[SevenNet-l3i5 (machine-learned potential)] ordered PtGe0.25Si0.75 (Pm, no. 6), -1.2% biaxial strain parallel to (100): volume per atom = 15.7 Å³ per atom
[DFT-r2SCAN] NbVN2 (Pmm2, no. 25): volume per atom = 9.7 Å³ per atom